Calculated properties

When Ga2B2N2SbAs [Pm] is calculated with DFT (PBEsol), the V/N is 13.6 Å3/atom. We ran MS2 on the (11-20) facet of rhombohedral GeTe (film 10.6 angstroms in thickness) and found that its valence band maximum below the vacuum level is 5.00 eV. When a neutral B vacancy in w-BN [P63mc] (under +1.5% of biaxial strain in the (0001) plane, 48-atom cell, B-rich) is calculated with MACE-MPA-0 (machine-learned potential), the defect formation energy is 3.83 eV. We ran DFT (PBEsol) on a neutral Y vacancy in YGa2 [P6/mmm] (24-atom cell, Y-rich) and found that its defect formation energy is 3.81 eV. We ran PBE+D3(BJ) on the point defect Se_i^× in Pt2Se3Te [P-3m1, No. 164] (36-atom supercell, referenced to the pure elements) and found that its defect formation energy is 2.38 eV. We ran DFT (PBE) on GaAl5P2As4 [Cm] and found that its minimum nearest-neighbour distance is 2.395 Å. We ran DFT (PBEsol) on the (001) surface of NbPSe [Immm] (12.4 Å film) and found that its electron work function is 4.94 eV. We ran DFT (r2SCAN) on a 2D sheet of TaMoS4 and found that its cell length a is 3.274 Å, its lattice parameter b is 5.683 Å and its out-of-plane distance between the outermost atoms is 3.101 Å.